Computed values

r²SCAN gives a (21$\bar{3}$0)-oriented ScF$_{3}$ surface [No. 191] (terminated by a half-occupied layer of ScF, with F beneath) a surface energy of 0.5 J/m².
r2SCAN+U gives a random alloy of Sr3VRuO7 [I4/mmm] a volume of 13 Å³ per atom.
HSE06 gives the Al$_{Zn}$ defect in ZnHg$_{2}$Te$_{3}$ [No. 9] (remark: further charges may be stable) a transition level above valence band (+1/0) of 0.66 eV and a transition level below conduction band (+1/0) of 0.00 eV.
r2SCAN+rVV10 with HSE06 band edges predicts that N on Te's site in InGeTe3 [R-3] (remark: further charges may be stable) has a transition level above valence band (+1/-1) of 0.10 eV and a transition level below conduction band (+1/-1) of 1.05 eV.
r2SCAN+rVV10 gives a self-trapped electron in CsHoCdTe3 [Cmcm] (remark: no self-trapped carrier was found) a trapping energy of 0.00 eV.
r²SCAN gives a random alloy of (Mo$_{0.238}$Nb$_{0.762}$)$_{2}$C [No. 162] a mean nearest neighbour distances (Mo–C) of 2.14 Å and a mean nearest neighbour distances (Nb–C) of 2.18 Å.
r2SCAN+rVV10 predicts that Ag$_{2}$BaSiSe$_{4}$ [No. 121] has a calculated band gap of 0.7 eV. Experiment gives it a band gap of 1.83 eV (tetragonal).
r²SCAN gives V$_{4}$Mg$_{2}$O$_{9}$ [No. 15] a net moment of 0.4 μB per atom.
r²SCAN gives a (001)-oriented SnAu$_{2}$Ho$_{2}$ surface [No. 136] (terminated by a half-occupied layer of Sn, with Au beneath) a tensile surface stress averaged over directions of 0.7 N/m.
r²SCAN predicts that a self-trapped hole in ZnHg$_{2}$S$_{3}$ [No. 36] (remark: no self-trapped carrier was found) has a trapping energy of 0.00 eV.
r2SCAN with HSE06 band edges gives the Ge$_{Sb}$ defect in PtFeTi$_{2}$Sb$_{2}$ [No. 122] a transition level above valence band (0/-1) of 0.15 eV and a transition level below conduction band (0/-1) of 1.44 eV.
r2SCAN with HSE06 band edges predicts that the Ca$_{Mg}$ defect in MgCaGe [No. 62] (at the chemical potential limit most favorable to the defect) has a formation energy with Fermi level at valence band top (charge 0) of 0.34 eV.
r²SCAN predicts that the (100) surface of Sc5Ge2Te2 [Cmce] (ending in Te over 2 Sc) has an outer atoms move out from slab middle (Te) of 0.07 Å.
r2SCAN+rVV10 with HSE06 band edges gives the Tm$_{In}$ defect in AlGaInSb$_{3}$ [No. 44] (at the chemical potential limit most favorable to the defect) a formation energy with Fermi level in mid gap of 1.85 eV.
r2SCAN+rVV10 with HSE06 band edges predicts that the V$_{I}$ defect in PbNa$_{2}$I$_{4}$ [No. 65] (Wyckoff position 4g (0.24, 0, 0)) (remark: further charges may be stable) has a unpaired electrons (charge +1) of 0.00, a unpaired electrons (charge 0) of 1 and a unpaired electrons (charge -1) of 0.00.
r2SCAN with HSE06 band edges gives La on Ag's site in LaAgOTe [P4/nmm] (in the growth that favours it most) a formation energy with Fermi level at valence band top (charge +2) of 1.40 eV, a formation energy with Fermi level at valence band top (charge +1) of 2.72 eV, a formation energy with Fermi level at valence band top (charge 0) of 4.30 eV, a formation energy with Fermi level at valence band top (charge -1) of 5.95 eV, a formation energy with Fermi level at valence band top (charge -2) of 7.66 eV and a formation energy with Fermi level at valence band top (charge -3) of 9.72 eV.